DFT results

coherently strained Ni on Al(111) (3-ML overlayer) was studied in r2SCAN+rVV10, where its electron work function equals 4.24 eV, its minimum first-layer–substrate Al distance equals 2.42 Å, its top-layer spin magnetic moment per atom (Hirshfeld, absolute value) equals 0.91 Bohr magnetons and its first moment of the top layer's d-projected DOS relative to EF equals -1.52 eV.
The reaction Ru(C5H5)* + H2 → RuH(C5H5)* + H* (with that H on an atom that held the fragment) on methylated amorphous SiO2 (a model of SiOCH), with 2.8 Si-CH3 and 1.4 OH per nm², carrying the product of O-H* + RuCp2 → O-Ru(C5H5)* + CpH (A = 1.45 nm² per cell) was studied in r2SCAN+rVV10 (remark: one patch of a glass that a learned potential made; the slab may have a lower form), where its r(H–O) for the bond formed, product structure equals 0.98 Å and its r(Ru–H) for the bond formed, product structure equals 1.68 Å.